First-principles data

When TiGe2O6 (Pnnm) is calculated with r²SCAN+U, the ρ_calc is 5.50 g/cc and the E_hull (compound itself excluded from the hull) is 8 meV atom⁻¹.
We ran r2SCAN on GaB (Im-3, No. 204) and found that its ρ_calc is 4.70 g/cc, its E_hull (compound itself excluded from the hull) is 153 meV atom⁻¹, its cohesive energy Ec is 4.36 eV atom⁻¹ and its DOS at EF is 0.60 per eV per atom.
We ran r²SCAN+rVV10 on SnMoN (P-1, No. 2) and found that its ρ_calc is 6.59 g/cc, its E_hull (compound itself excluded from the hull) is 91 meV atom⁻¹, its cohesive energy Ec is 5.07 eV atom⁻¹ and its DOS at EF is 0.28 per eV per atom.
We ran r2SCAN on YZn4Ge2 (P4/nbm, No. 125) and found that its ρ_calc is 6.70 g/cc, its E_hull (compound itself excluded from the hull) is 108 meV atom⁻¹, its cohesive energy Ec is 2.79 eV atom⁻¹ and its DOS at EF is 0.28 per eV per atom.
We ran r²SCAN+U on Mn4O5(OH)3 (P-1) and found that its ρ_calc is 4.51 g/cc.
When MgW2MoN6 (P1, No. 1) is calculated with r2SCAN, the ρ_calc is 8.52 g/cc, the E_hull (compound itself excluded from the hull) is 232 meV atom⁻¹ and the cohesive energy Ec is 5.68 eV atom⁻¹.
We ran r2SCAN on Mg8Fe2O11 (P-3m1, No. 164) and found that its ρ_calc is 3.80 g/cc, its E_hull (compound itself excluded from the hull) is 49 meV atom⁻¹ and its cohesive energy Ec is 5.21 eV atom⁻¹.
We ran r2SCAN on LaRh2 (I41/amd, No. 141) and found that its ρ_calc is 8.64 g/cc, its cohesive energy Ec is 5.48 eV atom⁻¹ and its DOS at EF is 0.738 per eV per atom.
When Mn3SnC (Pm-3m) is calculated with r2SCAN, the ρ_calc is 7.17 g/cc, the cohesive energy Ec is 4.21 eV atom⁻¹ and the DOS at EF is 0.767 per eV per atom.
When Mn(SO4)F (C2/c) is calculated with r²SCAN+U, the ρ_calc is 3.41 g/cc and the E_hull (compound itself excluded from the hull) is 16 meV atom⁻¹.
We ran r2SCAN on VZn3 (Pm-3m, No. 221) (no spin) and found that its ρ_calc is 7.59 g/cc, its cohesive energy Ec is 2.35 eV atom⁻¹ and its DOS at EF is 0.45 per eV per atom.
We ran r²SCAN+rVV10 on BaSn2As2 (P63/mmc, No. 194) and found that its ρ_calc is 6.00 g/cc, its E_hull (compound itself excluded from the hull) is 16 meV atom⁻¹, its cohesive energy Ec is 3.70 eV atom⁻¹ and its DOS at EF is 0.02 per eV per atom.
We ran r²SCAN+rVV10 on YRu3P4 (P-1, No. 2) (no spin) and found that its ρ_calc is 6.99 g/cc, its cohesive energy Ec is 5.71 eV atom⁻¹ and its DOS at EF is 0.246 per eV per atom.
We ran r²SCAN+U on ThMo2Tc3O14 (R-3m, No. 166) and found that its ρ_calc is 5.01 g/cc and its E_hull (compound itself excluded from the hull) is 83 meV atom⁻¹.
We ran r2SCAN on ZnGa2Sb2Te (Imm2, No. 44) and found that its ρ_calc is 5.53 g/cc and its E_hull (compound itself excluded from the hull) is 34 meV atom⁻¹.
When Ag2SiO3(O2) (C2/m, No. 12) is calculated with r2SCAN, the ρ_calc is 3.98 g/cc, the E_hull (compound itself excluded from the hull) is 87 meV atom⁻¹ and the cohesive energy Ec is 4.20 eV atom⁻¹.
When Zn3Bi (P-1) is calculated with r²SCAN+rVV10, the ρ_calc is 8.46 g/cc, the E_hull (compound itself excluded from the hull) is 15 meV atom⁻¹, the cohesive energy Ec is 1.88 eV atom⁻¹ and the DOS at EF is 0.21 per eV per atom.
We ran r2SCAN on VO (Pm-3m, No. 221) and found that its ρ_calc is 5.62 g/cc, its E_hull (compound itself excluded from the hull) is 67 meV atom⁻¹, its cohesive energy Ec is 5.95 eV atom⁻¹ and its DOS at EF is 0.49 per eV per atom. As measured, VO (Fm-3m) has a density of 5.76 g/cm³ (288 to 298 K). As measured, VO (cubic, Fm-3m) has a cohesive energy of 6.1555 eV per atom (0 K).
We ran r2SCAN on Mg5In3N4 (P-3m1, No. 164) (no spin) and found that its ρ_calc is 4.67 g/cc, its cohesive energy Ec is 3.42 eV atom⁻¹ and its DOS at EF is 0.115 per eV per atom.
We ran r2SCAN on SrRh2Se4 (Pca21, No. 29) and found that its ρ_calc is 6.52 g/cc, its E_hull (compound itself excluded from the hull) is 41 meV atom⁻¹, its cohesive energy Ec is 4.26 eV atom⁻¹ and its DOS at EF is 0.03 per eV per atom.
When Y2Zr4O11 (Cm, No. 8) is calculated with r2SCAN, the ρ_calc is 5.75 g/cc, the E_hull (compound itself excluded from the hull) is -9 meV atom⁻¹ and the cohesive energy Ec is 7.47 eV atom⁻¹. Experimentally, Zr0.8Y0.4O2.2 (alloy, cubic, Fm-3m) has a density of 5.75 g/cm³ (single crystal, 298 K).
We ran r²SCAN+rVV10 on Y3AlSb4 (Pmm2) (no spin) and found that its ρ_calc is 5.45 g/cc, its cohesive energy Ec is 4.47 eV atom⁻¹ and its DOS at EF is 0.272 per eV per atom.
When Ti3Si (I-42m, No. 121) is calculated with r2SCAN, the ρ_calc is 4.40 g/cc, the E_hull (compound itself excluded from the hull) is 50 meV atom⁻¹, the cohesive energy Ec is 5.17 eV atom⁻¹ and the DOS at EF is 0.95 per eV per atom.
We ran r²SCAN+rVV10 on Rh2GeS5 (C2/c, No. 15) and found that its ρ_calc is 5.06 g/cc, its E_hull (compound itself excluded from the hull) is 54 meV atom⁻¹ and its cohesive energy Ec is 4.39 eV atom⁻¹.